First-principles data

Within HSE06 (relaxed in HSE06) + transition-state theory with r²SCAN prefactors, interstitial H in a non-crystalline In-Ga-Zn mixed oxide (In:Ga:Zn = 4:1:1 by moles of metal) (structure 3, 174 atoms per cell) (remark: a learned potential made the glass; the activation energy is too high, to judge by measurements) is found to have a lg(D / cm² s⁻¹) at 100 °C for q = +1 of -19.2, a lg(D / cm² s⁻¹) at 200 °C for q = +1 of -15.4, a lg(D / cm² s⁻¹) at 300 °C for q = +1 of -12.9 and a lg(D / cm² s⁻¹) at 400 °C for q = +1 of -11.2.
An O atom (bonded to 1 Ti at 1.80 Å and 2 Hf at 2.08 to 2.21 Å; bonded to the added Ti; 3.9 Å into the amorphous HfO2 from the electrode's outer plane) at Ti on Hf's site (2.6 Å into the amorphous HfO2 from the electrode's outer plane) in a stack of a-HfO<sub>2</sub> between two TiN(001) contacts (5.2 extra O/nm²) was studied in r2SCAN (remark: one small model of the interface; the stack has a lower, rebuilt form), where its ground-state QTAIM charge of O equals -1.18 e and its number of electrons gained by the core-ionized atom in bands within ~1 eV of E<sub>F</sub> equals 0.00.
Within r²SCAN+rVV10, the reaction SnH4(g) + H* → SnH3* + H2(g) (exchange with a surface group; the two bonds swap partners) at a surface Ge atom on H-covered Ge(111) (1.25 nm² cell) (remark: not checked against measurements) is found to have an activation energy with respect to the adsorbed reactant of 1.61 eV, a transition state energy with respect to the isolated reactants of 1.46 eV and a max(E<sub>j</sub> − E<sub>i</sub>) over all states i and later states j of the reaction path, including the desorbed state of 1.61 eV.
Within HSE06+rVV10 on r²SCAN+rVV10 geometries, Cu adatom on free-standing DV-graphene (remark: the same calculation in r2SCAN+rVV10 missed its lab check) is found to have an E<sub>b</sub> at the lowest-energy site, relative to the free atom (positive = bound) of 5.09 eV and an energy of the lowest-energy site referenced to the adatom on the pristine sheet of -4.84 eV.
Within HSE06, a Si dangling bond (backed by three N) with Al in place of the Si near the interface of SiO2 on Si3N4 (2.0 Å into the amorphous Si3N4 from interface 1) (remark: one site in one model; shallow levels aren't counted; includes a wider rearrangement of the stack) is found to have a stable defect charge at E<sub>F</sub> − E<sub>V</sub> = 0, with E<sub>V</sub> that of a-Si<sub>3</sub>N<sub>4</sub> of 2 e and a stable charge q with the Fermi energy at the amorphous Si<sub>3</sub>N<sub>4</sub> conduction-band edge of -3 e.
Within optB88-vdW//rev-vdW-DF2, the reaction N2H4* → NH2NH* + H* on Ru(0001) precovered with 0.6 cymene per nm² (1.59 nm² cell, cymene: p-cymene) (remark: the same calculation in rev-vdW-DF2 missed its lab check on clean surfaces' barriers) is found to have a transition-state energy relative to the adsorbed reactant of 0.86 eV and a transition-state energy relative to the separately adsorbed products of 1.59 eV.
gaseous [WEt5]2 was studied in PBE0-D3(BJ) (remark: a ground state's spin is unsure), where its energy of the triplet relative to the singlet equals 2.4 kJ mol⁻¹.
An In atom (bonded to 6 O; 2.66 Å from the defect) at interstitial H (charge +1; as a hydroxyl; nearest metals Zn at 2.4 Å, Zn at 2.4 Å, Zn at 2.4 Å, In at 2.5 Å and In at 2.7 Å) in amorphous In-Zn-O with In:Zn = 1:3 was studied in r2SCAN (remark: not checked against measurements; a learned potential made the glass; without the cell's charged background, about 0.2 eV higher per unit of positive charge; with the core hole its sign may differ), where its initial-state In 1s core-level binding energy shift relative to the In average in the defect-free film equals 0.53 eV and its In 1s BE shift (initial state only, same atom, defective minus pristine) equals 0.20 eV.
Within LAK on r²SCAN geometries, a Zn atom (bonded to 5 O; 2.81 Å from the defect) at interstitial H (charge +1; as a hydroxyl; nearest metals Zn at 2.5 Å, Zn at 2.7 Å, Zn at 2.8 Å, In at 2.9 Å and Ga at 3.6 Å) in amorphous In-Ga-Zn oxide (In:Ga:Zn = 4:2:3) (remark: such values missed their lab check; a learned potential made the glass) is found to have a ⁶⁷Zn quadrupole coupling constant (C_Q) of -23.1 MHz.
the CF<sub>3</sub>⁺ + CHF<sub>2</sub> dissociation channel of isolated C<sub>2</sub>HF<sub>5</sub>⁺ (parent molecule: pentafluoroethane) was studied in ωB97M-V//ωB97X-D3(BJ) (remark: not checked against measurements), where its dissociation energy at 0 K equals 1.16 eV.
Within PBEsol (partly with r²SCAN force constants) + T-matrix and Boltzmann transport, Pd<sub>C</sub> in 3C-CSi (space group F-43m) (defects of charge +2 at 1 × 10²⁰ cm⁻³, no scattering by free electrons or holes) (remark: the same calculation in r2SCAN missed its lab check on dopants that give free carriers; from a small supercell, whose images affect the defect strongly) is found to have an average phonon-defect relaxation rate 1/τ at 2 THz, mass mismatch only of 1.1 ns⁻¹, an average phonon-defect relaxation rate 1/τ at 3 THz, mass mismatch only of 9.1 ns⁻¹, an average phonon-defect relaxation rate 1/τ at 4 THz, mass mismatch only of 69 ns⁻¹, an average phonon-defect relaxation rate 1/τ at 6 THz, mass mismatch only of 260 ns⁻¹, an average phonon-defect relaxation rate 1/τ at 8 THz, mass mismatch only of 79 ns⁻¹ and an average phonon-defect relaxation rate 1/τ at 12 THz, mass mismatch only of 83 ns⁻¹.
An O atom (neighbours Ga at 1.85 Å (which has 4 O), Ga at 1.86 Å (5 O), Zn at 2.05 Å (4 O); H at 2.14 Å; 2.14 Å from the defect) at interstitial H (charge 0; as H on metal; nearest metals Zn at 1.8 Å, Ga at 2.7 Å, Zn at 2.9 Å, In at 2.9 Å and In at 3.2 Å) in amorphous multicomponent oxide with In, Ga and Zn cations in a mole ratio of 1:1:2 was studied in LAK on r²SCAN geometries (remark: a learned potential made the glass; the structure isn't a minimum in HSE06; this form is never the stable one in HSE06), where its isotropic component of the ¹⁷O hyperfine tensor equals -53.8 MHz, its ¹⁷O hyperfine coupling A<sub>xx</sub> (smallest-magnitude principal value) equals -39.2 MHz, its oxygen-17 principal hyperfine parameter A of intermediate magnitude equals -39.2 MHz and its ¹⁷O hyperfine tensor eigenvalue of greatest magnitude equals -82.9 MHz.
A Mo atom (in C10H24MoN3; bonded to 3 N, and to 2 O of the surface) of the adsorbed product of the step O-H* + Mo(NtBu)2(NMe2)2 → O-Mo(NtBu)2(NMe2)* + HNMe2 on hydroxylated (-111) surface of monoclinic HfO<sub>2</sub> with 2.3 terminal and 2.3 bridging OH groups per nm² (θ = 0.76 nm⁻²) was studied in PBEsol ΔSCF on r²SCAN+rVV10 geometries (remark: its lab check passed, but had no case like this; its calibration, in a metal, may not carry over; the product may have lower forms; functionals disagree widely; less sure for a transition metal in a compound), where its Mo 3d5/2 XPS binding energy referred to the vacuum level of the surface before adsorption and calibrated to a single measured peak equals 235.46 eV.
Within HISS + one-dimensional multiphonon theory with HSE06 coupling, N<sub>O</sub> in GaInO<sub>4</sub>Zn (space group P2/m) (with an ordered cation distribution, O site with local environment 2 Ga + 2 Zn, mean neighbour distance 2.03 Å, net spin moment 2 μB when the charge is +1 and 1 μB when it is 0, in a metastable geometry when it is +1) (remark: one charge is never the lowest (negative U); near or past the s-wave limit, so it only shows fast capture; such values missed their lab check badly, and real capture can be far faster) is found to have a σ<sub>p</sub>(T = 300 K) for direct multiphonon capture of a hole at a defect of charge 0 of 2e-14 cm².
Within r²SCAN+rVV10, the reaction SiMe3(NMe2) → SiMe3* + NMe2* (SiMe3(NMe2) = (dimethylamino)trimethylsilane) on clean (110) surface of copper (1.08 nm² periodic slab model) is found to have a QTAIM charge of the reacting Cu atom at the transition state of -0.02 e, a QTAIM charge of the reacting Si atom at the transition state of 2.49 e and a QTAIM charge of the reacting N atom at the transition state of -1.20 e.
Within HSE06 + transition-state theory with r²SCAN prefactors, V_O in a-In-Zn-O (In:Zn = 2:1) (structure 1, 168 atoms per cell) (remark: a learned potential made the glass; not checked against measurements) is found to have a lg(D / cm² s⁻¹) at 100 °C for q = +2 of -11.8, a lg(D / cm² s⁻¹) at 200 °C for q = +2 of -9.3, a lg(D / cm² s⁻¹) at 300 °C for q = +2 of -7.8 and a lg(D / cm² s⁻¹) at 400 °C for q = +2 of -6.8.
antiperovskite Sc3InC (space group Pm-3m) (r2SCAN structure) was studied in r2SCAN (remark: its Fermi surface is small, so slight doping could change this greatly), where its specific Sharvin conductance, (001) plane equals 0.0347 ×10¹⁵ S/m², its specific Sharvin conductance, (110) plane equals 0.0314 ×10¹⁵ S/m² and its specific Sharvin conductance, (111) plane equals 0.0321 ×10¹⁵ S/m².
Cr<sub>In</sub> in bixbyite In<sub>2</sub>O<sub>3</sub> (In site type: 6 × O at mean 2.18 Å, spin polarization 2 μB at q = +1 and 3 μB at q = 0, metastable minimum used for q = +1) was studied in r2SCAN, where its generalized coordinate change ΔQ, charge states +1/0 equals 1.39 amu^½ Å and its max. atomic displacement, +1/0 equals 0.13 Å.
Within ωB97M-V/SMD//B3LYP-D4, the third intermediate in the aqueous cleavage of the Si-O bond of Si(OH)F2-OSiH3 (a cluster model of SiO2) by F⁻ with NH4⁺ (3 further explicit waters, etchant at 1 mol/L, its parts already together, associative path; at this point: adduct) is found to have a Wiberg bond order between the central Si and the leaving O of 0.31, an IAO net charge q(Si) of the central atom of 1.94 e and an IAO atomic charge on the departing O atom of -0.84 e.
A Zn atom (neighbours O at 1.88, 1.99 and 2.38 Å; nearest metal Ga at 3.11 Å; 1.89 Å from the defect) with the most spin in its sphere at an O vacancy (charge +1; the missing O was bonded to 1 Ga and 3 Zn; nearest metals Zn at 1.9 Å, Zn at 2.0 Å, Zn at 2.1 Å, Ga at 2.1 Å and Ga at 3.2 Å) in amorphous Ga-Zn-O with Ga:Zn = 1:1 was studied in r2SCAN (remark: a learned potential made the glass; this form is never the stable one in HSE06), where its spin-up minus spin-down s-electron count in the atomic PAW sphere equals 0.081 electrons, its p-electron spin moment of the atom within its PAW sphere equals 0.051 electrons and its d-orbital spin population in the atom's PAW sphere equals 0.002 electrons.
CrB-type ScSi was studied in r2SCAN (remark: not checked against measurements), where its electron-phonon coupling parameter equals 0.240, its λ<sub>tr</sub> (∥ a) equals 0.258, its b-axis transport EPC constant equals 0.245, its transport electron-phonon coupling constant λ<sub>tr</sub> along c equals 0.287 and its logarithmic mean phonon energy, ω<sub>log</sub> equals 28.2 meV.
Within PBEsol, Ta (space group Im-3m) (in uniaxial strain normal to (110), lateral lattice held) (remark: not checked against measurements; in r2SCAN an instability sets in before the peak) is found to have a theoretical strength in uniaxial strain, taken at the first true-stress peak of 36.7 GPa and an engineering strain at the peak of the tensile stress–strain curve of 33 %.
Within PW6B95-D3(BJ)//ωB97X-D3(BJ), the addition reaction WOF<sub>4</sub> + N<sub>2</sub>H<sub>4</sub> → W(NH<sub>2</sub>NH)(OH)F<sub>4</sub> in the gas phase (remark: not checked against measurements) is found to have a ΔH<sub>r</sub>(T = 298 K) of -33.6 kJ mol⁻¹.
Within transition-state theory on rev-vdW-DF2//r²SCAN+rVV10, the reaction Si3H8(g) → Si3H7* + H* (dissociative adsorption) at the two atoms of one dimer (bare Si and bare Si) on clean (001) surface of silicon with 2×1 periodicity (2.36 nm² simulation cell) (remark: r2SCAN+rVV10 missed its lab check on barriers; a lower path may exist) is found to have a log k (base 10, s⁻¹) referenced to the adsorbed state, T = 800 °C of 10.3 and a log k (base 10, s⁻¹) referenced to the adsorbed state, T = 1000 °C of 10.5.
Within HSE06 on r²SCAN geometries, a Zn atom (bonded to 4 O and 1 H; to 4 O without the defect; 1.72 Å from the defect) at interstitial H (charge -1; as H on metal; nearest metals Zn at 1.7 Å, Zn at 1.7 Å, In at 3.0 Å, In at 3.2 Å and Ga at 3.3 Å) in amorphous multicomponent oxide with In, Ga and Zn cations in a mole ratio of 3:1:2 (remark: such values missed their lab check; a learned potential made the glass; the structure isn't a minimum in HSE06; usually not the lowest form at this charge; includes a lasting rearrangement of the glass) is found to have a ⁶⁷Zn quadrupole coupling constant (C_Q) of 14.5 MHz.
gaseous RuCl3(NH2) (name: amidotrichlororuthenium) was studied in ωB97X-D3(BJ), where its smallest ruthenium–chlorine internuclear separation (central atom to ligand) equals 2.186 Å, its longest center-to-ligand Ru–Cl distance equals 2.230 Å, its interatomic distance d(Ru-N) equals 1.792 Å, its smallest ∠(Cl–Ru–Cl) equals 98 degrees, its maximum Cl-Ru-Cl angle equals 125 degrees and its minimum Cl-Ru-N angle equals 92 degrees.
Within optB88-vdW//rev-vdW-DF2, the surface reaction H<sub>2</sub>_ads + O_ads → OH_ads + H_ads on Mo(321) (remark: the same calculation in rev-vdW-DF2 missed its lab check) is found to have an activation energy relative to the separately adsorbed reactants of 0.94 eV.
Within PBEsol, V<sub>Au</sub> migration in fcc Au (path: a nearest-neighbour hop) (remark: this method missed its lab check) is found to have an activation energy for migration under hydrostatic strain, volume change -1.5% of 0.691 eV, an activation energy for migration under hydrostatic strain, volume change +1.5% of 0.601 eV, a lowest migration barrier over all orientations under -2% biaxial strain in the (111) plane of 0.684 eV, a lowest migration barrier over all orientations under +2% biaxial strain in the (111) plane of 0.590 eV, an E<sub>m</sub> under [100] uniaxial stress at -1% strain (most favourable orientation) of 0.625 eV and an E<sub>m</sub> under [100] uniaxial stress at +1% strain (most favourable orientation) of 0.595 eV.
Within r²SCAN+rVV10//rev-vdW-DF2, BBB on Al-terminated gamma-TiAl(110) (remark: the same calculation in rev-vdW-DF2 missed its lab check; the slab's lower magnetic state isn't used) is found to have a formation energy ΔE<sub>f</sub> with respect to gaseous BH<sub>3</sub> and H<sub>2</sub> of -2.97 eV.
Within PBEsol, the band of the C-H stretch of CH3 bonded to O (one mode per cell) at the reacting site after the step O-H* + Hf(MeCp)2Me(OMe) → O-Hf(MeCp)2(OMe)* + CH4 on hydroxyl-terminated α-Al<sub>2</sub>O<sub>3</sub>(0001) (15.3 μ-OH/nm²) (slab model with a cell area of 1.4 nm²) (remark: the product may have lower forms) is found to have a d<sub>avg</sub> of the bonds involved in the stretching mode of 1.109 Å.
the Σ3 (11-1)/(-1-15)[1-10] asymmetric tilt grain boundary in rock-salt TaC was studied in r2SCAN (remark: not checked against measurements), where its grain boundary energy per unit area equals 2.075 J/m2 and its excess volume per unit area equals 0.35 Å.
Within transition-state theory on optB88-vdW//r²SCAN+rVV10, MoO2Cl2 adsorbed on a full inhibitor layer of (dimethylamino)trimethylsilane (bound by SiMe3(NMe2) + H* → SiC3H9* + C2H7N; 3.0 per nm²) on hydroxylated monoclinic ZrO2(-111), with 4.5 bridging OH per nm² (1.33 nm² cell, gas at 10 Pa) (remark: not checked against measurements; with estimated vibrations) is found to have a common logarithm of the fraction of sites occupied by the intact molecule at equilibrium at 400 °C, disregarding reactions of -10.5.